First-principles data

[GW (G0W0@r²SCAN)] Pb4CdS3Se2 (I4/mmm), +2.4% uniaxial strain along [001], other dimensions held: calculated E_gap = 0.94 eV
[DFT-LDA] Ca₆N₆OW₂ (No. 148), at 9 GPa: calculated E_gap = 1.03 eV
[r²SCANh] C₁₀H₁₂N₂O₈S₂ (No. 2), +2% biaxial strain in the (001) plane, other dimensions held: calculated E_gap = 4.67 eV
[GGA-PBEsol] ordered In₀.₆Al₀.₄Sb₀.₆As₀.₄ (No. 8), at 1.5 GPa: calculated E_gap = 0.21 eV
[r²SCAN] FeHfIr₂ (No. 123) (remark: doubtful: it relaxed to a cell whose proportions differ from the given one's by over 8%): calculated E_gap = 0.00 eV
[GGA-PBEsol] CuNpTe₂ (No. 14): calculated E_gap = 0.00 eV
[B1WC] Ba3Mg2Cu2Bi4 (P-3m1), -2% biaxial strain in the (0001) plane: calculated E_gap = 0.65 eV
[GGA-PBEsol] Co₄EuP₃ (No. 123), +2% biaxial strain in the (001) plane, other dimensions held: calculated E_gap = 0.00 eV